C6H22Br4N2Sn (No. 2) (at 4 GPa) was studied in rVV10, where its volume per atom equals 9.6 Å3/atom.

Within DFT-HSE06, Mg2AlBiO6 (R3) (-0.8% biaxial strain in the (0001) plane) is found to have a volume per atom of 10.4 Å3/atom.

Within DFT-r2SCAN, Hf3Sn (No. 194) is found to have a volume per atom of 21.4 Å3/atom.

Within SevenNet-0 (machine-learned potential), CeAg3Sb2 (No. 164) is found to have a volume per atom of 23.4 Å3/atom.